Calculated properties

Crystal; Symmetry; System; Functional; Result
SiC; Amm2; +1% biaxial strain in the (001) plane; GGA-PBEsol; min. optical phonon freq. at Γ (imag. as negative) 178.8 1/cm
Ge2SSe; P4/mmm; -; GGA-PBEsol; min. optical phonon freq. at Γ (imag. as negative) -107.7 1/cm
BiTeCl; -; two-dimensional structure, -0.8% uniaxial strain along a shortest lattice vector; GGA-PBEsol; min. optical phonon freq. at Γ (imag. as negative) 96.96 1/cm
spinel Ni3O4; -; +3% biaxial strain in the (001) plane, other dimensions held; PET-OMat-S (machine-learned potential); min. optical phonon freq. at Γ (imag. as negative) 79.86 1/cm
LaIr3Ge2; P6/mmm; -; GGA-PBEsol; min. optical phonon freq. at Γ (imag. as negative) 47.88 1/cm
CuO; P42/mnm; -; GGA-PBEsol; min. optical phonon freq. at Γ (imag. as negative) 40.73 1/cm
InGaN2; P3m1; +1.5% uniaxial strain along [1-100], other dimensions held; GGA-PBEsol; min. optical phonon freq. at Γ (imag. as negative) 106.3 1/cm
Cd2Sb2Te5; P-3m1; -; PET-OMat-S+D3(BJ) (machine-learned potential); min. optical phonon freq. at Γ (imag. as negative) 31.21 1/cm
Sc2AlN3; I4/mmm; +3% uniaxial strain along [110], other dimensions held; GGA-PBE; min. optical phonon freq. at Γ (imag. as negative) -173.9 1/cm
RhPt2; P-3m1; +2.25% biaxial strain in the (0001) plane; GGA-PBE; min. optical phonon freq. at Γ (imag. as negative) 78.56 1/cm
wurtzite SiGe; P63mc; +2.4% biaxial strain in the (11-20) plane; Tersoff (force field); min. optical phonon freq. at Γ (imag. as negative) 126.5 1/cm
WMoS2Se2; P-6m2; +1.2% biaxial strain in the (0001) plane; MACE-MPA-0+D3(BJ) (machine-learned potential); min. optical phonon freq. at Γ (imag. as negative) 20.19 1/cm
CrOCl; -; two-dimensional structure; PBE+U; min. optical phonon freq. at Γ (imag. as negative) 83.03 1/cm
AlBN2; P3m1; -1% biaxial strain in the (0001) plane; GGA-PBEsol; "min. optical phonon freq. at Γ (imag. as negative) 300.8 1/cm; orientationally averaged electronic relative permittivity ε_r,∞ 4.940"
Mg3NiSi2O8; Pmc21; -; rigid-ion Morse (force field); min. optical phonon freq. at Γ (imag. as negative) 63.77 1/cm
MoSnSi; P3212; -3% biaxial strain in the (0001) plane, other dimensions held; r²SCAN+D3(BJ); min. optical phonon freq. at Γ (imag. as negative) 121.2 1/cm
L10 NiCu; P4/mmm; -0.8% biaxial strain in the (001) plane; r²SCAN; min. optical phonon freq. at Γ (imag. as negative) 194.8 1/cm
L10 FePt; P4/mmm; -0.8% biaxial strain in the (001) plane; MEAM (force field); min. optical phonon freq. at Γ (imag. as negative) 169.7 1/cm
ThRh2Si2; I4/mmm; -; PET-OMat-S (machine-learned potential); min. optical phonon freq. at Γ (imag. as negative) 108.8 1/cm
Nb2CuAl; Pmmm; -; r²SCAN; min. optical phonon freq. at Γ (imag. as negative) 114.5 1/cm
SnSi5C6; P3m1; at 3 GPa; GFN1-xTB (tight binding); min. optical phonon freq. at Γ (imag. as negative) 79.51 1/cm
L10 PdZn; P4/mmm; -; PET-MAD-S 1.6 (machine-learned potential); min. optical phonon freq. at Γ (imag. as negative) 178.3 1/cm
fluorite-type PtAl2; Fm-3m; +2% biaxial strain in the (001) plane; PET-OMAD-S (machine-learned potential); min. optical phonon freq. at Γ (imag. as negative) 227.0 1/cm
Pb4SnSeTe4; Imm2; -; PET-OMat-S (machine-learned potential); min. optical phonon freq. at Γ (imag. as negative) -39.58 1/cm
B3P2As; I-4m2; +1% uniaxial strain along [100], other dimensions held; GFN1-xTB (tight binding); min. optical phonon freq. at Γ (imag. as negative) 190.8 1/cm
SiGe5; I-4m2; -; GGA-PBEsol; min. optical phonon freq. at Γ (imag. as negative) 70.60 1/cm
HgZnSSe; P3m1; +1.6% biaxial strain in the (0001) plane, other dimensions held; GGA-PBEsol; min. optical phonon freq. at Γ (imag. as negative) 20.71 1/cm
alpha-cristobalite SiO2; P41212; -; non-SCC DFTB (tight binding); min. optical phonon freq. at Γ (imag. as negative) 35.29 1/cm
zinc-blende AlN; -; +1% biaxial strain in the (111) plane; GGA-PBEsol; min. optical phonon freq. at Γ (imag. as negative) 633.1 1/cm
wurtzite CuCl; -; -; DFT-LDA; min. optical phonon freq. at Γ (imag. as negative) 29.70 1/cm
InGaO3; Cm; -; MACE-MPA-0+D3(BJ) (machine-learned potential); min. optical phonon freq. at Γ (imag. as negative) 30.84 1/cm
zinc-blende GaSb; -; +0.75% biaxial strain in the (110) plane; PET-OMat-S+D3(BJ) (machine-learned potential); min. optical phonon freq. at Γ (imag. as negative) 217.9 1/cm